First-principles data

1. bare Mo(110) versus 4H-SiC(0001), with one OH on each top Si atom, initial uptake of MoO2Cl2 after the inhibitor (dimethylamino)trimethylsilane (100 Pa; a full layer wherever it stays), precursor pressure of 10 Pa: transition-state theory on r2SCAN+rVV10 (no better than guessing on published processes) (remark: this method missed its lab check on sticking probabilities; first steps on ideal surfaces, not a film's selectivity; this approach missed its lab check on selectivity; uptake on Mo(110) may be too high; uptake on hydroxylated SiC is rough) log10 of the uptake rate on Mo(110) over that on hydroxylated SiC (250 °C) 8.4, log10 of the uptake rate on Mo(110) over that on hydroxylated SiC (400 °C) 7.8, log10 of the uptake rate on Mo(110) over that on hydroxylated SiC (550 °C) 7.5